Simulation summary

Task: estimate the LAK on r²SCAN geometries result for an In atom (bonded to 5 O; 3.82 Å from the defect) at interstitial H (charge -1; as H on metal; nearest metals In at 2.0 Å, In at 2.0 Å, Ga at 3.0 Å, Ga at 3.2 Å and In at 3.5 Å) in amorphous ternary oxide containing indium and gallium in a mole ratio of 2 to 1 (remark: such values missed their lab check, which had only other elements; a learned potential made the glass; usually not the lowest form at this charge; includes a lasting rearrangement of the glass).
Answer: ¹¹⁵In NQCC (C_Q) -130 MHz

Q: What does TASK on r²SCAN+rVV10 geometries give for a wurtzite Al0.86Sc0.14N(0001) thin film sandwiched between MoSi2(110) electrodes under short-circuit conditions (8 cation planes thick, ordered alloy with zigzag chains of the rarer cation, tetragonal MoSi2 strained to fit the film, abrupt single-domain model) (remark: the same calculation in HSE06 missed its lab check; the electrode is strained by up to 7.5%; an electrode reconstructed)?
A: The electron Schottky barrier height with polarization pointing away from the interface is 2.19 eV, the n-type Schottky barrier with polarisation pointing towards the interface is 2.48 eV, the hole Schottky barrier height with polarization pointing away from the interface is 2.45 eV and the Φp (P pointing toward the interface) is 2.16 eV.

Task: estimate the PBEsol ΔSCF on r²SCAN+rVV10 geometries result for a surface Ti atom (bonded to 5 N, and to I of the adsorbate; level with the adsorbate-free surface's top heavy atom; one of 4 alike) beside intact adsorbed SiI4 on bare, unpassivated (100) TiN (coverage 0.86 per nm²) (remark: its lab check passed, but had no case like this; partly dissociated, with a bond stretched by over 18%; at best metastable, as a reacted form is lower).
Answer: Ti 2p3/2 chemical shift referenced to the substrate's own Ti 2p3/2 line 0.26 eV

Q: What does HSE06-D3(BJ)//r²SCAN+rVV10 give for the etch step (*O)3SiF + HF(g) + NH3(g) → (*O)2SiF2 + *OH + NH3(g) (HF breaking the Si-O back bond, with NH3 as the proton's relay) on α-cristobalite SiO2 (101) slab, NH2 coverage 4.9 nm⁻² (1.63 nm² cell) (remark: not checked against measurements; the surface is metastable, as it has a lower form)?
A: The coadsorption energy E_coads of both reactant molecules (negative = bound) is -1.19 eV, the ΔE_rxn with reactants and products at infinite separation is 0.14 eV, the overall reaction energy at the best site identified (reactants and products both separated) is -0.37 eV and the final-state energy relative to the separated reactants (products still adsorbed) is -0.25 eV.

Task: estimate the DFT-PBEsol result for substitutional Co on Ni sites at the Σ11 (113)[1-10] symmetric tilt grain boundary of fluorite-type NiSi2 (one solute atom per 0.72 nm²) (remark: not checked against measurements).
Answer: minimum segregation energy over all sites, relative to a substitutional site in bulk NiSi2 (negative if bound) 0.19 eV

Task: estimate the hybrid DFT (HSE06) result for W_C in Si2CN4 (silicon carbodiimide nitride) (space group Aea2, #41) (remark: a further charge may be stable).
Answer: maximum stable charge state 2 e

Task: estimate the r²SCAN on HSE06 geometries result for a F_O-Ti_Mg pair in MgO (magnesium oxide) (charge +1, spin 1, about C4v symmetry).
Answer: net unpaired spin on all fluorine atoms combined 0.06 electrons, net unpaired spin on all magnesium atoms combined 0.05 electrons, net unpaired spin on all oxygen atoms combined 0.22 electrons and net unpaired spin on all titanium atoms combined 1.67 electrons

Q: What does DFT (r2SCAN) give for an O atom (bonded to 4 Zn; 3.42 Å from the defect) at interstitial H (charge +1; as a hydroxyl; nearest metals Zn at 2.3 Å, Zn at 2.4 Å, Zn at 2.4 Å, Ga at 2.6 Å and Zn at 3.1 Å) in amorphous Ga-Zn oxide (Ga:Zn = 1:5) (remark: such values missed their lab check; a learned potential made the glass; includes a lasting rearrangement of the glass)?
A: The ¹⁷O quadrupolar coupling constant C_Q is -1.74 MHz and the EFG asymmetry parameter η is 0.78.

Q: What does ωB97M-V/SMD//B3LYP-D4 give for the aqueous ScF2(H2O)-NHSc(OH)2(H2O) + HCl reaction (Sc–N cleavage, ScN cluster model) (3 further explicit waters, etchant at 1 mol/L, its parts already together, a path on which the metal first binds the new group) (remark: this method missed its lab check; includes the metal's uptake of water; the metal may hold too few waters; forms with a further bridge, which can be much lower, were left out)?
A: The electronic energy of the pre-reaction complex with respect to the separated reactants is -207.0 kJ/mol, the electronic energy of transition state 1 (scandium–chlorine bond formation) referenced to the infinitely separated reactants is -183.8 kJ/mol, the ΔE_elec (separated reactants → INT, bond intact, new metal-bound group other than H2O) is -206.4 kJ/mol, the relative electronic energy of transition state 2 (Sc-N scission and H transfer, separated reactants as zero) is -148.7 kJ/mol and the electronic energy of the product complex relative to the isolated reactants is -255.8 kJ/mol.

Q: What does HSE06 on r²SCAN geometries give for a Ga atom (bonded to 5 O; 3.47 Å from the defect) at an O vacancy with two H 3.5 and 4.1 Å away (charge 0; as two H on metals; the missing O was bonded to 1 In and 2 Ga; the metals nearest to the vacant site are Ga at 2.0 Å, In at 2.0 Å, Ga at 2.3 Å, In at 3.0 Å and In at 3.5 Å) in amorphous ternary oxide containing indium and gallium in a mole ratio of 1 to 2 (remark: such values missed their lab check; a learned potential made the glass)?
A: The quadrupole interaction constant C_Q of the ⁷¹Ga nucleus is 14.5 MHz.

Q: What does r²SCAN+rVV10//rev-vdW-DF2 give for the dissociation of adsorbed CH3CH2I into adsorbed CH2CH2I and H on C2H5-precovered Ru(0001) (4.9 C2H5 per nm²) (1.02 nm² cell) (remark: not checked against measurements; an adsorbed state may be short-lived; the layer has a lower arrangement that the search missed; the search may have missed a lower arrangement of the layer)?
A: The ΔE of reaction with adsorbates at infinite separation is 0.41 eV.

Task: estimate the r²SCAN (VASP) result for In on Au's site at the coherent twin boundary on (111) in Au (space group Fm-3m).
Answer: net atomic charge of In from Bader analysis, site nearest the fault plane 1.0 e, distance from In on the site closest to the fault plane to its nearest Au neighbor 2.927 Å, off-center displacement of In at the site closest to the fault plane 0.00 Å, indium Bader net charge away from the fault (bulk-like site) 1.0 e, smallest indium–gold separation well away from the fault 2.925 Å and off-center displacement of In far from the fault 0.00 Å

Q: What does TASK on r²SCAN+rVV10 geometries give for substitutionally doped 2H-MoS2 (P63/mmc, Sb on S, site fraction 6.25%, N_Sb = 2.3×10²¹ cm⁻³) (bulk layered crystal, periodic array of neutral dopants, at the undoped r2SCAN+rVV10 lattice, no spin-orbit coupling) (remark: not checked against measurements; its carriers are neither clearly free nor bound)?
A: The doping-induced energy shift of the lowest sublevel of the split minority-spin conduction band minimum is -0.021 eV, the spectral weight of the lowest minority-spin CBM-derived level is 54 %, the ΔE_CBM (doped − undoped, 2nd-lowest sublevel, minority spin) is 0.026 eV, the minority-spin spectral weight of the second-lowest level of the split conduction band edge is 18 %, the minority-spin ΔECB of the third-lowest split conduction band edge level on doping is 0.091 eV and the minority-spin weight of the third-lowest level split from the CBM is 15 %.

Q: What does binary-encounter-Bethe (BEB) theory on G0W0 levels//ωB97X-D3(BJ) give for gaseous Lu(OH) (name: hydroxolutetium) (remark: not checked against measurements)?
A: The total ionisation cross section σ_ion for 8 eV electrons is 0.726 Å², the total ionisation cross section σ_ion for 10 eV electrons is 1.64 Å², the total ionisation cross section σ_ion for 12 eV electrons is 2.39 Å², the total ionisation cross section σ_ion for 15 eV electrons is 3.51 Å², the total ionisation cross section σ_ion for 20 eV electrons is 4.86 Å² and the total ionisation cross section σ_ion for 30 eV electrons is 6.31 Å².

Q: What does RPBE//r²SCAN+rVV10 give for the reaction O-H* + Zr(NMe2)4 → O-Zr(NMe2)3* + HNMe2 (first ligand exchange) on monoclinic HfO2(001) hydroxylated to 7.6 bridging OH/nm² (1.06 nm² cell) (remark: not checked against measurements; crowded by its periodic images)?
A: The ΔE_ads of the pre-reaction complex (negative when bound) is 1.54 eV.

Q: What does r²SCAN+rVV10//rev-vdW-DF2 give for the reaction Ir(CH2CHCH2)2* → Ir(CH2CHCH2)(CH2CHCH)* + H* on Ir(100) (remark: this method puts whole depositions too far uphill)?
A: The ΔE of reaction with adsorbates at infinite separation is -0.50 eV.